| formula | case | functional | A_iso(¹³C) [MHz] | dipolar ¹³C hyperfine coupling constant T (A∥ = a_iso + 2T) [MHz] | local spin population from Voronoi analysis [electrons] |
|---|---|---|---|---|---|
| 4H-silicon carbide | As_Si-C_i complex, 4H polytype, charge 0, spin 1/2, on the hexagonal site of Si, about Cs symmetry, nucleus: C with 1 C at 1.40 Å and 3 Si at 1.83 to 1.88 Å, 1.4 Å from the atom with the most spin | DD-PBE0 on HSE06 geometries | -4.79 | 12.9 | 0.131 |